According to r2SCAN + spin-orbit coupling, K2SnP2O7 (space group P21/c) has a valence-band spin splitting Δv of 0.00 meV, a valence-band spin-splitting constant of 0.00 eV Å, a magnitude of the conduction-band spin splitting of 0.00 meV and a spin-splitting coefficient α for conduction electrons of 0.00 eV Å.
At the r2SCAN + spin-orbit coupling level, cubic K2TeCl6 shows a valence-band spin splitting Δv of 0.00 meV, a valence-band spin-splitting constant of 0.00 eV Å, a magnitude of the conduction-band spin splitting of 0.00 meV and a spin-splitting coefficient α for conduction electrons of 0.00 eV Å.
According to r2SCAN + spin-orbit coupling, C5H13KN2O9P2 (space group P-1) has a valence-band spin splitting Δv of 0.00 meV, a valence-band spin-splitting constant of 0.00 eV Å, a magnitude of the conduction-band spin splitting of 0.00 meV and a spin-splitting coefficient α for conduction electrons of 0.00 eV Å.
According to r2SCAN + spin-orbit coupling, Ba3Be2[B4O9(OH)](BO3) (space group Cm) has a valence-band spin splitting Δv of 0.00 meV and a magnitude of the conduction-band spin splitting of 0.00 meV.